LiRh₃H₈ [Pm-3m]
functional: isotropic Eliashberg theory in r²SCAN
superconducting critical temperature T_c (isotropic Migdal–Eliashberg, r2SCAN): 25.6 K

RhIrO4 [Pmn21]
functional: r²SCAN, for the best-conducting or the mean polarisation
remark: above a zero of ε1 at 1.62 eV that is too damped to count
energy of the lowest-lying plasmon mode for the most conducting or the mean polarization: 10.38 eV

Tl₂SrI₄ [I4/mmm]
functional: r²SCAN+rVV10
formation energy per atom: -1.20 eV atom⁻¹

Ba₃Sc₂WO₉ [P-3m1]
functional: hybrid DFT (HSE06)
calculated bandgap: 3.96 eV

CaNiF₆ [R-3]
functional: r²SCAN+U
r2SCAN+U lattice heat capacity per unit volume at 298 K in the harmonic approximation: 3.00 MJ/(m³·K)

LiMgTcSi [P4/nmm]
functional: DFT (r2SCAN)
remark: the magnetic order is undecided
magnetic moment: 0.00 μB per atom

LaCuH₆ [R-3m]
functional: DFT (r2SCAN)
calculated bandgap: 0.00 eV

orthorhombic PbO
functional: r²SCAN+rVV10
static dielectric constant ε_0: 75.0
measured: static permittivity = 25.9 (β-PbO massicot, orthorhombic)